First-principles data

1. BaTaSbO6 (P-31c): r2SCAN Sb 5p orbital occupancy per atom 1.0, VBM-referenced center of mass of the occupied Sb 5p partial DOS -4.11 eV, O 2p orbital occupancy per atom 5.0, VBM-referenced center of mass of the occupied O 2p partial DOS -1.80 eV
2. CaLa2Rh (R3m, no. 160): r2SCAN La 5d orbital occupancy per atom 2.1, mean energy of the filled lanthanum 5d states measured from the Fermi level -1.79 eV, La 4f orbital occupancy per atom 0.2, mean energy of the filled lanthanum 4f states measured from the Fermi level -2.23 eV, Rh 4d orbital occupancy per atom 8.3, mean energy of the filled rhodium 4d states measured from the Fermi level -2.86 eV
3. Sc4PNS2 (P2/m): r2SCAN Sc 3d orbital occupancy per atom 1.7, mean energy of the filled scandium 3d states measured from the Fermi level -3.41 eV, P 3p orbital occupancy per atom 4.0, mean energy of the filled phosphorus 3p states measured from the Fermi level -3.64 eV, N 2p orbital occupancy per atom 4.3, mean energy of the filled nitrogen 2p states measured from the Fermi level -4.03 eV
4. SrPt2Al4 (Pnma, no. 62): r2SCAN Pt 5d orbital occupancy per atom 9.1, mean energy of the filled platinum 5d states measured from the Fermi level -3.96 eV, Al 3p orbital occupancy per atom 2.2, mean energy of the filled aluminum 3p states measured from the Fermi level -3.24 eV
5. CeInCl4 (C2/c, no. 15): r2SCAN+U Ce 5d orbital occupancy per atom 1.5, Ce 4f orbital occupancy per atom 1.2, VBM-referenced center of mass of the occupied Ce 4f partial DOS -0.16 eV, In 5s orbital occupancy per atom 1.9, VBM-referenced center of mass of the occupied In 5s partial DOS -2.10 eV, In 5p orbital occupancy per atom 0.7
6. Sr5Au6 (Cmmm): r2SCAN Au 5d orbital occupancy per atom 9.9, mean energy of the filled gold 5d states measured from the Fermi level -4.61 eV
7. YMgPdZn (F-43m): r2SCAN Y 4d orbital occupancy per atom 2.6, mean energy of the filled yttrium 4d states measured from the Fermi level -2.00 eV, Pd 4d orbital occupancy per atom 9.4, mean energy of the filled palladium 4d states measured from the Fermi level -3.07 eV, Zn 3d orbital occupancy per atom 10, mean energy of the filled zinc 3d states measured from the Fermi level -7.38 eV
8. Rb2Ra2O3 (C2/m, no. 12): r2SCAN+rVV10 Rb 4p orbital occupancy per atom 6.0, VBM-referenced center of mass of the occupied Rb 4p partial DOS -11.12 eV, O 2p orbital occupancy per atom 5.4, VBM-referenced center of mass of the occupied O 2p partial DOS -0.97 eV
9. Sc5Zn2Sn (I4/mcm): r2SCAN Sc 3d orbital occupancy per atom 1.9, mean energy of the filled scandium 3d states measured from the Fermi level -1.18 eV, Zn 3d orbital occupancy per atom 9.9, mean energy of the filled zinc 3d states measured from the Fermi level -7.15 eV, Sn 5s orbital occupancy per atom 1.4, mean energy of the filled tin 5s states measured from the Fermi level -7.66 eV
10. CaBr2·6H2O (P321, no. 150): r2SCAN+rVV10 O 2p orbital occupancy per atom 5.0, VBM-referenced center of mass of the occupied O 2p partial DOS -4.57 eV, H 1s orbital occupancy per atom 0.4, VBM-referenced center of mass of the occupied H 1s partial DOS -7.30 eV, Br 4p orbital occupancy per atom 5.6, VBM-referenced center of mass of the occupied Br 4p partial DOS -0.94 eV
11. Sc6NiGe2 (P-62m, no. 189): r2SCAN Sc 3d orbital occupancy per atom 1.8, mean energy of the filled scandium 3d states measured from the Fermi level -1.41 eV, Ni 3d orbital occupancy per atom 8.8, mean energy of the filled nickel 3d states measured from the Fermi level -2.15 eV, Ge 4s orbital occupancy per atom 1.5, mean energy of the filled germanium 4s states measured from the Fermi level -8.49 eV
12. double perovskite NaBa2ReO6: r2SCAN Ba 5p orbital occupancy per atom 5.9, VBM-referenced center of mass of the occupied Ba 5p partial DOS -10.65 eV, Re 5d orbital occupancy per atom 3.8, VBM-referenced center of mass of the occupied Re 5d partial DOS -4.61 eV, O 2p orbital occupancy per atom 5.0, VBM-referenced center of mass of the occupied O 2p partial DOS -1.88 eV
13. Sc3Hf4TiN8 (R-3m): r2SCAN N 2p orbital occupancy per atom 4.2, mean energy of the filled nitrogen 2p states measured from the Fermi level -5.17 eV
14. C7H7Br2N (P2_1/c, no. 14): r2SCAN+rVV10 C 2p orbital occupancy per atom 2.8, VBM-referenced center of mass of the occupied C 2p partial DOS -4.55 eV, H 1s orbital occupancy per atom 0.7, VBM-referenced center of mass of the occupied H 1s partial DOS -5.42 eV, N 2p orbital occupancy per atom 3.6, VBM-referenced center of mass of the occupied N 2p partial DOS -3.01 eV
15. KTl2NpCl8 (P2/m, no. 10): r2SCAN+rVV10 Np 5f orbital occupancy per atom 3.8, mean energy of the filled neptunium 5f states measured from the Fermi level -1.09 eV, Cl 3p orbital occupancy per atom 5.4, mean energy of the filled chlorine 3p states measured from the Fermi level -2.41 eV
16. Cs2CeNdS4 (P-3m1, no. 164): r2SCAN+rVV10 Cs 5p orbital occupancy per atom 6.0, VBM-referenced center of mass of the occupied Cs 5p partial DOS -9.67 eV, Ce 5d orbital occupancy per atom 1.7, Ce 4f orbital occupancy per atom 1.2, VBM-referenced center of mass of the occupied Ce 4f partial DOS -0.32 eV, Nd 5d orbital occupancy per atom 1.7
17. Y3Rh2 (R-3): r2SCAN Y 4d orbital occupancy per atom 1.9, mean energy of the filled yttrium 4d states measured from the Fermi level -2.20 eV, Rh 4d orbital occupancy per atom 8.5, mean energy of the filled rhodium 4d states measured from the Fermi level -2.51 eV
18. RbPd2S3 (R-3m, no. 166): r2SCAN Rb 4p orbital occupancy per atom 6.0, VBM-referenced center of mass of the occupied Rb 4p partial DOS -10.80 eV, Pd 4d orbital occupancy per atom 8.8, VBM-referenced center of mass of the occupied Pd 4d partial DOS -2.51 eV, S 3p orbital occupancy per atom 4.6, VBM-referenced center of mass of the occupied S 3p partial DOS -2.60 eV
19. Ba6Sb2PI3 (C2/m, no. 12): r2SCAN+rVV10 Ba 5p orbital occupancy per atom 6.0, VBM-referenced center of mass of the occupied Ba 5p partial DOS -13.17 eV, Sb 5s orbital occupancy per atom 1.8, VBM-referenced center of mass of the occupied Sb 5s partial DOS -7.23 eV, Sb 5p orbital occupancy per atom 5.0, VBM-referenced center of mass of the occupied Sb 5p partial DOS -0.39 eV
20. V2Ru3Ge (Cmmm, no. 65): r2SCAN Ge 4p orbital occupancy per atom 2.8, mean energy of the filled germanium 4p states measured from the Fermi level -5.06 eV
21. Ca2ZnSi (P2_1/m, no. 11): r2SCAN Zn 3d orbital occupancy per atom 10, mean energy of the filled zinc 3d states measured from the Fermi level -7.42 eV, Si 3p orbital occupancy per atom 4.4, mean energy of the filled silicon 3p states measured from the Fermi level -1.84 eV
22. Ca5Ir (Pnma, no. 62): r2SCAN Ir 5d orbital occupancy per atom 8.9, mean energy of the filled iridium 5d states measured from the Fermi level -2.04 eV
23. Na4Ga3Ge3O12Cl (P-43n): r2SCAN Ga 4s orbital occupancy per atom 0.5, VBM-referenced center of mass of the occupied Ga 4s partial DOS -5.21 eV, Ga 4p orbital occupancy per atom 0.8, VBM-referenced center of mass of the occupied Ga 4p partial DOS -2.75 eV, Ge 4s orbital occupancy per atom 0.5, VBM-referenced center of mass of the occupied Ge 4s partial DOS -6.35 eV
24. Eu2PI (R-3m, no. 166): r2SCAN+rVV10 Eu 5d orbital occupancy per atom 1.5, Eu 4f orbital occupancy per atom 6.9, mean energy of the filled europium 4f states measured from the Fermi level -0.25 eV, P 3p orbital occupancy per atom 3.9, mean energy of the filled phosphorus 3p states measured from the Fermi level -2.25 eV, I 5p orbital occupancy per atom 5.2